formula	symmetry	functional	average volume per atom [Å^3/atom]
trigonal Cd5HgTe6	P31m, No. 157	r²SCAN0	34.8
monoclinic Sc2NbPt6Ni3	C2/m, No. 12	MS-B86bl	14.5
hexagonal MgNiP	P-6m2, No. 187	DFT (PBEsol)	14.6
trigonal Li2GaO2F	P-3m1, No. 164	DFT (PBEsol)	8.6